Computed values

A Sb-on-Si substitution (Sb_{Si}) in quartz (silicon dioxide) (P3221) (charge 0, spin 1/2, about C1 symmetry, nucleus: O with 1 Si at 1.62 Å and 1 Sb at 1.90 Å, 1.9 Å from the atom with the most spin) was studied in r²SCAN on HSE06 geometries, where its quadrupolar coupling constant χ of oxygen-17 equals -6.14 MHz and its site spin magnetisation (Voronoi-cell integration) equals 0.041 electrons.
the (30-31) twin interface in MoP (WC type) was studied in r²SCAN (remark: not checked against measurements), where its separation energy per unit area with respect to the crystal's relaxed free surfaces equals 3.06 J/m² and its W_sep (perfect crystal, cleaved on the boundary planes) equals 4.56 J/m².
Within r²SCAN on HSE06 geometries, an Os-on-Ga substitution (Os_{Ga}) in IGZO (P2/m) (Ga and Zn ordered in rows, charge +2, spin 1/2, about Cs symmetry, nucleus: In with 6 O at 2.15 to 2.28 Å, 3.72 Å from the atom with the most spin) (remark: the isotropic part lacks core polarization) is found to have an isotropic hyperfine coupling constant a_iso for ¹¹⁵In of -5.79 MHz and an anisotropic ¹¹⁵In hyperfine interaction constant b (A∥ = a + 2b) of -0.10 MHz.
the gas-phase reaction GaCl2(NEt2) → GaCl2 + NEt2 was studied in a collision-limit estimate on ωB97M(2)//PBE0-D3(BJ) (remark: not checked against measurements), where its log10 of the upper limit to the high-pressure-limit rate constant (s⁻¹) at 200 °C equals -15.3, its log10 of the upper limit to the high-pressure-limit rate constant (s⁻¹) at 300 °C equals -9.1 and its log10 of the upper limit to the high-pressure-limit rate constant (s⁻¹) at 400 °C equals -4.8.
Within ωB97M-V//ωB97X-D3(BJ), loss of H⁺ from gas-phase Zr(O)H⁺ leaving neutral ZrO (remark: not checked against measurements; a ground state's spin is unsure; spin-contaminated) is found to have a dissociation energy at 0 K of 9.29 eV.
The band of the bend of SiH bonded to three Si (the higher in wavenumber of 2 such; one mode per cell) at the reacting site after the step BH3(g) + H* → BH2* + H2(g) (at a surface Ge atom next to Si) on Si(001)-(2×1):H surface (2.4 nm² per periodic cell) was studied in PBEsol (remark: the product may have lower forms), where its harmonic frequency ω equals 656 cm-1.
B on Hf's site in monoclinic HfO2 (P21/c) (net spin 2 μB at charge +1 and 1 μB at charge 0) was studied in DD-r²SCAN (remark: it has rearranged away from the named sites; the same atoms are lower as another defect; the host also self-traps holes; from an extrapolated curve; such barriers missed their lab check, and real ones can be far lower), where its classical h⁺ capture barrier (CCD curve crossing, q_initial = 0) equals 0.02 eV and its Marcus barrier for hole capture in charge state 0 equals 0.03 eV.
Within r²SCAN, the Ru_Cu-H_i pair in copper (Fm-3m) (108-site supercell, pair separation 3.20 Å, 3 common host neighbors, H coordinated by 6 Cu) is found to have a change in relaxation volume upon pair formation of 0.0 Å^3, a maximum displacement d_max of the host atoms of 0.05 Å, a partial charge on ruthenium from Bader analysis of -0.26 e, a shortest ruthenium-copper distance of 2.54 Å, a distance of the ruthenium atom from its nominal lattice position of 0.04 Å and a partial charge on hydrogen from Bader analysis of -0.27 e.